DFT results

Hg2STe (No. 160)
functional: PBEsol
electronic DOS in a window of about ±0.2 eV centered on the Fermi energy: 0.069 states/eV per atom

AuCuSn2 (No. 164)
functional: PET-OMAD-S (machine-learned potential)
remark: without LO-TO splitting
top zone-centre optical mode: 208 cm⁻¹

HfSTe (No. 156)
functional: PBE+D3(BJ)
V/N: 25 Å³/atom

fluorite CdF2 (Fm-3m), (111) surface, 12.7 Å film
functional: PBE
ionisation energy: 8.3 eV
lab value: CdF2 (Fm-3m): ionisation energy 11.7 eV (photoemission threshold, UPS)

In3GaAl2P6 (P-4m2), neutral P vacancy (site 3 of 3), 24-atom cell, from the pure elements
functional: MACE-MPA-0 (machine-learned potential)
defect formation enthalpy ΔH_f: 2.4 eV

C49 HfSi2 (Cmcm), (001) surface, 7.3 Å film
functional: PBE
remark: doubtful: it includes the strain energy of another functional's geometry
γ_surf: 1.5 J m⁻²

Nb2C, (10-10) film, about 11 Å thick, with W for the outermost Nb
functional: LDA
work function Φ: 4.3 eV

Ag3Pb3AuSb (No. 25)
functional: PBEsol
lattice parameter a: 4.566 angstrom
lattice parameter b: 9.005 angstrom
lattice constant c: 4.632 angstrom
density: 11.02 g cm⁻³
mean nearest-neighbor separation: 2.901 angstrom
average distance d_avg from Sb to the 6 nearest atoms: 3.181 angstrom